| Compound | Space group | Method | Optical reflectivity R at 450 nm [%] | Optical reflectivity R at 550 nm [%] | Optical reflectivity R at 633 nm [%] | Optical reflectivity R at 650 nm [%] |
|---|---|---|---|---|---|---|
| Ba-La-Y-Ru compound BaLa2YRu | #123 | DFT (r2SCAN) | 55 | 53 | 49 | 49 |
| Pa2NiC2 (protactinium nickel carbide) | #139 | DFT (r2SCAN) | 49 | 49 | 46 | 45 |
| Sr-La-Au-Zn compound SrLaAuZn | #216 | DFT (r2SCAN) | 52 | 66 | 59 | 58 |
| BaMgAlSi2 (barium magnesium aluminum silicide) | #119 | DFT (r2SCAN) | 53 | 47 | 47 | 47 |
| RhRuO4 (rhodium ruthenium oxide) | #109 | DFT (r2SCAN) | 27 | 29 | 37 | 38 |
| Sr-Co-Ga compound SrCo2Ga9 | #191 | DFT (r2SCAN) | 57 | 62 | 62 | 62 |
| Ti4CBi2N | #164 | DFT (r2SCAN) | 48 | 53 | 55 | 56 |
| La-Ni-Zn compound La4NiZn | #216 | DFT (r2SCAN) | 61 | 67 | 70 | 70 |
| rock-salt HfC | - | DFT (r2SCAN) | 39 | 42 | 45 | 46 |
| La2ZnIn8 | P4/mmm | DFT (r2SCAN) | 66 | 73 | 74 | 74 |
| La-Rh-Pd compound La2RhPd2 | #38 | DFT (r2SCAN) | 50 | 47 | 48 | 49 |
| La-Pt-Ga compound La4Pt2Ga5 | #10 | DFT (r2SCAN) | 49 | 55 | 61 | 62 |
| La2NiAuC (lanthanum nickel gold carbide) | #123 | DFT (r2SCAN) | 47 | 54 | 52 | 51 |
| Fe3NiN (iron nickel nitride) | #221 | DFT (r2SCAN) | 48 | 48 | 47 | 48 |
| Ti-Mo-Co compound Ti4MoCo5 | #123 | DFT (r2SCAN) | 55 | 50 | 51 | 51 |
| Mn2As (manganese arsenide) | #129 | DFT (r2SCAN) | 44 | 47 | 46 | 47 |